{"compound": "amorphous Ga-Zn oxide (Ga:Zn = 2:1)", "system": "O atom (bonded to 3 Ga and 1 Zn; 2.77 Å from the defect) at an O vacancy (charge +2; the missing O was bonded to 3 Ga and 1 Zn; nearest metals Ga at 2.4 Å, Ga at 2.4 Å, Ga at 2.5 Å, Zn at 2.7 Å and Zn at 3.0 Å)", "method": "DFT (r2SCAN)", "remark": "such values missed their lab check; a learned potential made the glass; includes a lasting rearrangement of the glass", "¹⁷O quadrupolar coupling constant C_Q [MHz]": 3.77, "asymmetry parameter of the nuclear quadrupole interaction": 0.48}